DFT results

Ga2AlSb3 [P3m1], neutral Sb vacancy (site 2 of 6), 36-atom cell; DFT-PBEsol; avg. 1NN radial relaxation around the defect (+ outward, − inward): -0.611 Å; max. displacement of host atoms: 1.158 Å